Computed values

Crystal & Symmetry & Case & Functional & Remark & Result \\
\hline
rutile TiO2 & P42/mnm & Ru on Ti's site, charge 0, spin 1, about D2h symmetry, nucleus: Ti with 6 O at 1.91 to 1.99 Å, 3.59 Å from the atom with the most spin, mean of 4 alike & r²SCAN on HSE06 geometries & not checked against measurements & ⁴⁷Ti quadrupolar coupling constant -17.6 MHz \\
gaseous Al(SiH3)2 & - & name: bis(silyl)aluminium & G0W0@ωB97X-D3(BJ)//ωB97X-D3(BJ) & not checked against measurements & vertical ionization energy from occupied level 1 (counted from the HOMO, degenerate levels as one) 7.5 eV; vertical ionization energy from occupied level 2 (counted from the HOMO, degenerate levels as one) 9.2 eV; vertical ionization energy from occupied level 3 (counted from the HOMO, degenerate levels as one) 9.5 eV; vertical ionization energy from occupied level 4 (counted from the HOMO, degenerate levels as one) 12.3 eV; vertical ionization energy from occupied level 5 (counted from the HOMO, degenerate levels as one) 12.4 eV; vertical ionization energy from occupied level 6 (counted from the HOMO, degenerate levels as one) 12.4 eV \\
the product complex of the gas-phase reaction Hf(MeCp)2(CH3)2 + Si(OH)(CH3)(OSiH3)2 → Hf(OSi(CH3)(OSiH3)2)(MeCp)(CH3)2 + MeCpH & - & singlet; second reactant: a molecular model of a silanol beside a methyl; surface modeled: a low-k organosilicate; MeCpH: 1-methylcyclopentadiene & ωB97M-V//ωB97X-D3(BJ) & not checked against measurements & H(298 K) − ΣH(free reactants, 298 K) -44.5 kJ mol⁻¹ \\
bare silicon (111) in the adatom and rest-atom (2×2) reconstruction & - & C atom (in C2H5S; bonded to 2 H, C and S) of reacted EtSH (split into C2H5S (on Si) and H (on Si)), adsorbed at a surface density of 0.65 × 10¹⁴ per cm² & PBEsol ΔSCF on r²SCAN+rVV10 geometries & not checked against measurements; the real surface's full reconstruction is left out; other products may be lower & core-level C 1s binding-energy shift relative to C bonded to 2 H, C and S in gaseous EtSH -1.68 eV \\
In-Zn-O in the amorphous phase (In:Zn at. ratio 5:1) & - & O atom (bonded to 2 In and 1 Zn; 2.96 Å from the defect) at interstitial H (charge +1; as a hydroxyl; nearest metals In at 2.5 Å, In at 2.6 Å, In at 2.7 Å, In at 2.8 Å and Zn at 2.9 Å) & r2SCAN & not checked against measurements; a learned potential made the glass; without the cell's charged background, about 0.2 eV higher per unit of positive charge; with the core hole its sign may differ & O 1s binding energy shift in the initial-state approximation, relative to the O mean in the pristine film -0.52 eV; initial-state ΔBE(O 1s) vs. the same atom without the defect -0.03 eV \\
AlP:Ge (F-43m, N_Ge = 7.6×10²⁰ cm⁻³, 3.12% of P sites) & - & periodic dopant array, charge state q = 0, cell fixed to the undoped r2SCAN lattice, local symmetry -43m, no SOC & TASK on r²SCAN geometries & not checked against measurements; another form is close in energy, and other methods may prefer it; its carriers are neither clearly free nor bound & conduction-band shift ΔEc relative to the undoped crystal, aligned at the host cores 0.032 eV; spectral weight PKm(k) of the conduction band edge state 99 %; Ge share of the CB edge 1.2 %; difference in conduction band edge energy between spin channels (minority minus majority) 0.007 eV \\
otherwise hydrogen-covered germanium (001)-(2×1) surface & - & reaction CH3* + H* → CH4(g) (recombinative desorption) at the two atoms of one dimer (Ge-CH3 and Sn-H), 2.56 nm² supercell & transition-state theory on RPBE//r²SCAN+rVV10 & r2SCAN+rVV10 missed its lab check on barriers; the surface rearranged as it relaxed & log10 k (k in s⁻¹) at 300 °C -2.2; log10 k (k in s⁻¹) at 400 °C 0.1; log10 k (k in s⁻¹) at 500 °C 1.9 \\
BAs (F-43m) with C on 3.12% of the As sites (1.1×10²¹ cm⁻³) & - & periodic array of neutral dopants, at the undoped r2SCAN lattice, no spin-orbit coupling & HSE06 on r²SCAN geometries & not checked against measurements & no. of itinerant holes per dopant atom 1; theoretical host Eg without dopants 1.825 eV \\